Computed values

Q: What does DFT-HSE06 give for Ba2MgZnGe2 (P-4m2)?
A: The volume per atom is 27.7 Å³ per atom.